* tripotassium tetracyanocuprate in #161: r2SCAN bandgap pressure coefficient αP -60.8 meV/GPa, calculated band gap volume deformation potential 1.10 eV, calculated V(∂Eg^dir/∂V) 1.29 eV, inverse volume compressibility 18.1 GPa
* sodium disilicate in #14: r2SCAN bandgap pressure coefficient αP 75.0 meV/GPa, calculated band gap volume deformation potential -3.66 eV, calculated V(∂Eg^dir/∂V) -3.87 eV, inverse volume compressibility 48.8 GPa
* Cr3MnNa3S8 in #166: r2SCAN bandgap pressure coefficient αP -11.3 meV/GPa, calculated band gap volume deformation potential 0.61 eV, calculated V(∂Eg^dir/∂V) 1.50 eV, normalized volume derivative of the magnetic moment, (V/M)(dM/dV) 0.31, inverse volume compressibility 53.9 GPa
* spinel tricobalt tetrasulfide: r2SCAN bandgap pressure coefficient αP -27.8 meV/GPa, calculated band gap volume deformation potential 2.98 eV, calculated V(∂Eg^dir/∂V) 2.88 eV, normalized volume derivative of the magnetic moment, (V/M)(dM/dV) 1.17, inverse volume compressibility 107 GPa
* CdSiN2 in #122: r2SCAN bandgap pressure coefficient αP 30.3 meV/GPa, calculated band gap volume deformation potential -5.81 eV, calculated V(∂Eg^dir/∂V) -5.43 eV, inverse volume compressibility 192 GPa
* C3H5NO3 in #14: r2SCAN+rVV10 bandgap pressure coefficient αP -103 meV/GPa, calculated band gap volume deformation potential 1.77 eV, calculated V(∂Eg^dir/∂V) 1.78 eV, inverse volume compressibility 17.2 GPa
* cotunnite hafnium dioxide: r2SCAN bandgap pressure coefficient αP -6.1 meV/GPa, calculated band gap volume deformation potential 1.50 eV, calculated V(∂Eg^dir/∂V) 1.50 eV, inverse volume compressibility 248 GPa; vs measured: bulk modulus = 340 GPa (PbCl2 type)
* CaMgTe2O6 in #15: r2SCAN bandgap pressure coefficient αP -119 meV/GPa, calculated band gap volume deformation potential 4.56 eV, calculated V(∂Eg^dir/∂V) 4.71 eV, inverse volume compressibility 38.3 GPa